First-principles data

* Ca4AgAuN2 [Amm2]: hybrid DFT (HSE06) calculated band gap with SOC 0.00 eV
* tetragonal NiPt₄Zn₃ [I4/mmm, no. 139]: DFT (r2SCAN) calculated band gap with SOC 0.00 eV
* LaPtP [P-6m2]: hybrid DFT (HSE06) calculated band gap with SOC 0.00 eV
* K4U3NpO12 [Im-3m]: r2SCAN+U calculated band gap with SOC 1.03 eV
* Ba4ZrTi3O12 [I4mm]: hybrid DFT (HSE06) calculated band gap with SOC 3.54 eV
* Y3Ir3Ga [Cmcm]: DFT (r2SCAN) calculated band gap with SOC 0.00 eV
* Ta7Al6 [R-3m]: DFT (r2SCAN) calculated band gap with SOC 0.00 eV
* cubic Rb₄KHg₃F₁₂ [Im-3m, no. 229]: DFT (r2SCAN) calculated band gap with SOC 0.00 eV
* monoclinic Ti₁₃Sn₃ [Pm, no. 6]: DFT (r2SCAN) calculated band gap with SOC 0.00 eV
* orthorhombic NbNiRhIr [Pmmm, no. 47]: DFT (r2SCAN) calculated band gap with SOC 0.00 eV
* BiScRuO6 [P-31c]: DFT (r2SCAN) calculated band gap with SOC 0.00 eV
* trigonal Au₄In₃Sb₃ [P3m1, no. 156]: hybrid DFT (HSE06) calculated band gap with SOC 0.00 eV